* OH-terminated α-cristobalite SiO2(101) bearing 4.9 single Si–OH groups per square nanometer, C atom (in C2H5Al; bonded to 3 H and Al) of the adsorbed product of the step O-AlMe2* + H → O-AlMe(CH2)* + H2 (earlier: AlMe3 monomer binds at O-H and loses Me as CH4), coverage 0.61 per nm²: r²SCAN ΔSCF on r²SCAN+rVV10 geometries (remark: not checked against measurements; the product may have lower forms) core-level C 1s binding-energy shift (relative to C bonded to 3 H and Al in gaseous AlMe3) -0.29 eV, initial-state part of the C 1s shift (relative to C bonded to 3 H and Al in gaseous AlMe3) 0.34 eV, final-state (screening) part of the C 1s shift (relative to C bonded to 3 H and Al in gaseous AlMe3) -0.63 eV